Calculated properties

FeSi2 [P4/mmm], Al substituting for Si, 1 in 36; HSE06 hybrid DFT; electronic DOS in a window of about ±0.4 eV centered on the Fermi energy: 0.209 states/eV per atom
B27-titanium monoboride, lead substitutional on titanium (PbTi), 25% Pb; DFT (PBEsol); electronic DOS in a window of about ±0.4 eV centered on the Fermi energy: 0.353 states/eV per atom
Ti4CuTe8 [F-43m]; DFT (PBEsol); electronic DOS in a window of about ±0.4 eV centered on the Fermi energy: 0.709 states/eV per atom
Cs2WClBr5 [I4mm]; DFT-LDA; electronic DOS in a window of about ±0.4 eV centered on the Fermi energy: 0.841 states/eV per atom
LaAg5Zn7 [C2]; SG4; electronic DOS in a window of about ±0.4 eV centered on the Fermi energy: 0.461 states/eV per atom
La2Pd3AgP4 [P-4m2], arsenic substitutional on phosphorus (AsP) (site 3 of 3), 25% As; r2SCAN meta-GGA; electronic DOS in a window of about ±0.4 eV centered on the Fermi energy: 0.331 states/eV per atom
Ti3Nb2C2N3 [I4/mmm], oxygen substitutional on nitrogen (ON) (next to 2 Nb and 4 Ti), 1 in 15; r2SCAN+D3(BJ)-ATM; electronic DOS in a window of about ±0.4 eV centered on the Fermi energy: 0.375 states/eV per atom
TiPdGe [P-62m], hafnium substitutional on titanium (HfTi), 11.1% Hf; r2SCAN meta-GGA; electronic DOS in a window of about ±0.4 eV centered on the Fermi energy: 0.554 states/eV per atom
Ru2Co4PtGeSi4 [I4mm]; r2SCAN meta-GGA; electronic DOS in a window of about ±0.4 eV centered on the Fermi energy: 0.415 states/eV per atom; spin polarization near the Fermi level: 3.30 %; highest spin magnetic moment among all atomic sites: 0.943 μB
La4PSe3 [I4/mmm]; HSE12s; electronic DOS in a window of about ±0.4 eV centered on the Fermi energy: 0.386 states/eV per atom
moncheite (platinum ditelluride); AM05; electronic DOS in a window of about ±0.4 eV centered on the Fermi energy: 0.389 states/eV per atom
VSnS3Se [Ima2], chlorine substitutional on selenium (Cl_Se), 16.7% Cl; r2SCAN+rVV10; electronic DOS in a window of about ±0.4 eV centered on the Fermi energy: 0.392 states/eV per atom; spin polarization near the Fermi level: 75.11 %; total magnetic moment per cell: 7.029 μB; highest spin magnetic moment among all atomic sites: 1.427 μB
Ga4AlN2P3 [R3m]; vdW-DF3-opt2; electronic DOS in a window of about ±0.4 eV centered on the Fermi energy: 0.068 states/eV per atom
Ti3CrAl2C2 [P3m1], scandium substitutional on titanium (ScTi) (site 3 of 3), 1 in 12; DFT (PBEsol); electronic DOS in a window of about ±0.4 eV centered on the Fermi energy: 0.495 states/eV per atom
Ni2Cu3Al3 [P-62m], neutral C interstitial, 24-atom cell; WC; electronic DOS in a window of about ±0.4 eV centered on the Fermi energy: 0.356 states/eV per atom
Sc7P3 [P63mc], niobium substitutional on scandium (NbSc) (site 1 of 3), 1 in 28; vdW-DF2; electronic DOS in a window of about ±0.4 eV centered on the Fermi energy: 0.982 states/eV per atom